Simulation summary

According to r²SCAN+U, P2-type NaCoO2 has a CBM effective mass of 1.30 m0.

According to r²SCAN+rVV10, K4Y3ScS8 in R-3m has a CBM effective mass of 0.78 m0.

According to r²SCAN, LiAsSe2 in Cc has a CBM effective mass of 0.36 m0.

At the r²SCAN level, Ac2(CN2)NI in Cmmm shows a CBM effective mass of 0.94 m0.

According to r²SCAN+U, Na3Li3Cr2F12 garnet has a CBM effective mass of 22.00 m0.

At the r²SCAN+U+rVV10 level, Tl2CoBr2F2 in C2/m shows a CBM effective mass of 18.00 m0.

According to r²SCAN, CaBiO2At in I4mm has a CBM effective mass of 0.33 m0.

According to r²SCAN, Rb2Li2HfS4 in C2/m has a CBM effective mass of 0.60 m0.

At the r²SCAN+rVV10 level, CsZnUTe3 in Cmcm shows a CBM effective mass of 0.44 m0.

At the r²SCAN level, Ca2InRh3O8 in R3m shows a CBM effective mass of 0.77 m0.

At the r²SCAN+rVV10 level, Cs2Rb3Br5 in C2/m shows a CBM effective mass of 0.42 m0.

At the r²SCAN+rVV10 level, C10H8O2 in P-1 shows a CBM effective mass of 11.00 m0.

According to r²SCAN+rVV10, NaAgSnBr4 in Imma has a CBM effective mass of 0.51 m0.

According to r²SCAN, TlSrF3 in R3c has a CBM effective mass of 0.57 m0.

According to r²SCAN+rVV10, C16H14O6Zn in P2_1 has a CBM effective mass of 8.10 m0.

At the r²SCAN level, Ba2NpO4 in I4/mmm shows a CBM effective mass of 1.20 m0.

According to r²SCAN, CaPbCr2O8 in P-3m1 has a CBM effective mass of 1.80 m0.

At the r²SCAN+rVV10 level, C8H6Cu2I2N2 in P2_1/c shows a CBM effective mass of 15.00 m0.

According to r²SCAN+rVV10, BaAu2SnSe4 in C222_1 has a CBM effective mass of 0.49 m0.

At the r²SCAN level, CsCdPdF5 in Imma shows a CBM effective mass of 2.40 m0.

At the r²SCAN+rVV10 level, LiHgSBr in Pmma shows a CBM effective mass of 0.41 m0.

At the r²SCAN+U level, Zn3Mn3O8 in C2/m shows a CBM effective mass of 0.93 m0.

At the r²SCAN+rVV10 level, SrGeS2 in C2/m shows a CBM effective mass of 0.21 m0.

At the r²SCAN+rVV10 level, RbPaSe2S in P4/mmm shows a CBM effective mass of 4.60 m0.